First-principles data

gas-phase dissociative ionization e⁻ + BH(OEt) → B(OEt) + H⁺ + 2 e⁻; B2GP-PLYP-D3(BJ)//ωB97X-D3(BJ) (remark: not checked against measurements); thermochemical reaction threshold ΔE(0 K): 15.97 eV
otherwise H-covered Si(001)-2×1, band of the Ge-H stretch of GeH bonded to two Si (one mode per cell) at the reacting site after the step Cl* + H* → HCl(g) (with both atoms from the first of two neighbouring top atoms that aren't dimerised (SiH-Cl and GeH-H); each site atom also has an outer H), 2.4 nm² cell; r2SCAN+rVV10 (remark: not checked against measurements; this method's intensities are noisy on Si and Ge, and weak ones by twofold or more; the product may have lower forms); IR intensity per cell with the field normal to the surface: 25 km/mol
a-InGaZnO4, O atom (neighbours Ga at 1.97 Å (which has 4 O), Zn at 2.03 Å (5 O), In at 2.09 Å (5 O), In at 2.33 Å (4 O); 2.39 Å from the defect) at an O vacancy (charge 0; the missing O was bonded to 1 In, 2 Ga and 1 Zn; nearest metals In at 1.6 Å, Zn at 2.0 Å, Ga at 2.3 Å, Ga at 2.5 Å and Ga at 2.8 Å); HSE06 ΔSCF on r2SCAN geometries (remark: not checked against measurements; a learned potential made the glass); O 1s core-level binding energy shift relative to the O average in the defect-free film: -0.19 eV
gas-phase dissociative electron attachment e⁻ + WPhF5 → WF5 + Ph⁻; r2SCAN-D4//ωB97X-D3(BJ) (remark: not checked against measurements); thermochemical reaction threshold ΔE(0 K): 1.78 eV
diamond-cubic Ge (Fd-3m), Ga on Ge's site, in the growth that favours it most, with chemical potentials relative to the elements of 0 eV for Ga and 0 eV for Ge; r2SCAN with HSE06 band edges + a hydrogenic model with r2SCAN's band mass (remark: an unsure finite-size correction; not checked against measurements); energy of formation for net charge 0 with the electron chemical potential at the VBM: 0.17 eV
single gas-phase pair of neutral Ba and Tl atoms, for the lowest-energy unrestricted determinant found; scalar-relativistic r2SCAN; total spin squared ⟨S²⟩ at an interatomic distance of 1.5 Å: 0.76; total spin squared ⟨S²⟩ at an interatomic distance of 1.6 Å: 0.76; total spin squared ⟨S²⟩ at an interatomic distance of 1.8 Å: 0.76; total spin squared ⟨S²⟩ at an interatomic distance of 2 Å: 0.76; total spin squared ⟨S²⟩ at an interatomic distance of 2.2 Å: 3.76; total spin squared ⟨S²⟩ at an interatomic distance of 2.4 Å: 3.76
the reaction CH3C(CH2)(CH3)NH2* → CH3C(CH)(CH3)NH2* + H* on Cu(111); r2SCAN+rVV10//rev-vdW-DF2 (remark: not checked against measurements); reaction energy for separately adsorbed reactants and products: 0.46 eV
In solute atom in the [001]-tilt Σ5 (310) symmetric grain boundary of bcc Mo, preferred segregation site, areal solute density 1/0.78 nm⁻²; r2SCAN; solute-to-nearest-Mo distance for the In solute: 2.72 angstrom; atoms-in-molecules (AIM) charge of the In solute atom: -0.07 e; In solute Voronoi volume: 18.5 Å^3
gaseous TiCp, name: (cyclopentadienyl)titanium; ωB97M-V//ωB97X-D3(BJ) (remark: the doublet is spin-contaminated, so the true gap may differ much; a ground state's spin is unsure); ΔE_elec (doublet − quartet): 0.08 eV
amorphous HfO2 with 6.7 OH/nm², HfI4 adsorbed on a full inhibitor layer of (dimethylamino)trimethylsilane (bound by SiMe3(NMe2) + H* → SiC3H9* + C2H7N; 2.5 per nm²), at a gas pressure of 10 Pa, in a 1.19 nm² simulation cell; transition-state theory on r2SCAN+rVV10 (remark: not checked against measurements; one patch of a glass that a learned potential made; with estimated vibrations); log10 of the fractional coverage of physisorbed or chemisorbed intact molecules in equilibrium with the gas at 250 °C, not counting reactions: -5.8
GaN, Nb_{Ga}, charge +2, atom: N with 1 Nb at 1.95 Å and 3 Ga at 2.03 Å, 1.9 Å from the defect; r2SCAN ΔSCF (remark: such values missed their lab check); N 1s XPS chemical shift relative to the defect-free host: 1.25 eV; initial-state component of the nitrogen 1s XPS chemical shift, referenced to the defect-free host: 1.39 eV; final-state contribution to the N 1s core-level shift relative to the perfect crystal: -0.14 eV
a-InZnO (In:Zn = 1:1), H atom (neighbours Zn at 1.66 Å (which has 4 O), In at 2.22 Å (5 O); nearest O at 2.16 and 2.45 Å) with the most spin in its sphere at interstitial H (charge 0; as H on metal; nearest metals Zn at 1.7 Å, In at 2.2 Å, Zn at 2.3 Å, In at 2.6 Å and Zn at 2.9 Å); LAK on r2SCAN geometries (remark: a learned potential made the glass; the structure isn't a minimum in HSE06; this form is never the stable one in HSE06); isotropic part of the ¹H hyperfine tensor: 657 MHz; principal ¹H hyperfine coupling constant of least magnitude: 655 MHz; A_mid(¹H) (hyperfine principal value of intermediate magnitude): 657 MHz; principal ¹H hyperfine coupling constant of greatest magnitude: 658 MHz
quartz (SiO2) (P3_221), As_{Si}–H_{i} complex, net magnetization 1 μB (q = -1), 0 μB (q = -2), metastable geometry for q = -2; HISS (remark: it has rearranged away from the named sites; one charge is never the lowest (negative U); the pair isn't bound at some charges; such values missed their lab check); vertical electron photoionization energy of the defect in charge state -2: 1.88 eV; vertical luminescence energy for valence-band hole capture, initial defect charge -2: 7.10 eV
wurtzite ZnO containing 50 at.% beryllium relative to total cations, stress-free, Zn24Be24O48 SQS supercell, one configuration, monodomain; r2SCAN+rVV10 (remark: this method missed its lab check); d31 piezoelectric coefficient: -2.6 pm/V; d15 piezoelectric coefficient: -4.4 pm/V
gas-phase proton-transfer reaction MoOCl3 + HI → MoOCl2I + HCl; r2SCAN-D4//ωB97X-D3(BJ) (remark: the same calculation in ωB97M-V missed its lab check on activation energies; the saddle lies below the separated products); ΔH‡(298 K) relative to separated reactants on the doublet surface: -16.5 kJ mol⁻¹
gas-phase dissociative ionization e⁻ + Fe(C2Me2)(CO)3 → Fe(CO)3 + MeC≡CMe⁺ + 2 e⁻, C2Me2: 2-butyne; PBE0-D3(BJ)//ωB97X-D3(BJ) (remark: not checked against measurements; the double hybrid and the other functionals disagree); thermochemical reaction threshold ΔE(0 K): 10.83 eV
gas-phase EI fragmentation pathway SnH2Br2 + e⁻ → SnHBr2 + H⁺ + 2e⁻; PBE0-D3(BJ)//ωB97X-D3(BJ) (remark: not checked against measurements); thermochemical reaction threshold ΔE(0 K): 16.48 eV
Pd5ZnP (P4/mmm); r2SCAN (remark: not checked against measurements); electron-phonon coupling constant λ: 0.225; transport e-ph coupling strength in the a direction, λtr,a: 0.232; transport electron-phonon coupling constant λtr along c: 0.244; logarithmic mean phonon energy, ω_log: 13.1 meV
gas-phase EI fragmentation pathway TaO2H + e⁻ → TaO2 + H⁺ + 2e⁻; B2GP-PLYP-D3(BJ)//ωB97X-D3(BJ) (remark: not checked against measurements); thermochemical reaction threshold ΔE(0 K): 16.51 eV
polar Pca2₁ HfO2 with cation-site fractions of 3.12% La and 3.12% Nb, fully relaxed Hf30LaNbO64 supercell, one special quasi-random structure; LDA (remark: not checked against measurements); lattice parameter a: 5.194 angstrom; b-axis lattice parameter: 4.996 angstrom; cell parameter c: 5.015 angstrom
zinc blende GaN with Sc on 16.7% of the cation sites, stress-free, one quasi-random Ga40Sc8N48 cell; r2SCAN+rVV10; effective number of nearest neighbors of Ga: 4.0; mean bond distance of Ga to its bonded neighbours: 1.953 angstrom; effective number of nearest neighbors of Sc: 4.0; mean bond distance of Sc to its bonded neighbours: 2.065 angstrom; effective number of nearest neighbors of N: 3.9; mean bond distance of N to its bonded neighbours: 1.967 angstrom
gas-phase dissociative ionization e⁻ + BCl2(SMe) → BCl2⁺ + SMe + 2 e⁻; CCSD(T)//ωB97X-D3(BJ) (remark: not checked against measurements); thermochemical reaction threshold ΔE(0 K): 11.78 eV
Y-doped monoclinic Hf0.5Zr0.5O2 (P21/c) with 6.25% of cation sites doped, charge-compensating O vacancies on 1.56% of O sites and uncompensated O vacancies on a further 3.12%, fully relaxed Hf15Zr15Y2O61 supercell, one special quasi-random structure; LDA (remark: not checked against measurements; an electronic state is unsure); smallest pseudocubic lattice constant: 5.093 angstrom; second-longest pseudocubic lattice parameter: 5.166 angstrom; longest pseudocubic lattice constant: 5.238 angstrom
gaseous HfCl2(NH2)2, name: diamidodichlorohafnium; ωB97M-V//ωB97X-D3(BJ); contribution of hafnium 5d atomic orbitals to the molecular orbital holding the excess electron in the relaxed anion: 59 %; contribution of hafnium 6s atomic orbitals to the molecular orbital holding the excess electron in the relaxed anion: 29 %; portion of the geometry-optimised anion's extra-electron orbital falling outside the shells occupied in the free atoms: 6 %; r.m.s. radius of the attached electron's orbital in the geometry-optimised anion: 1.9 angstrom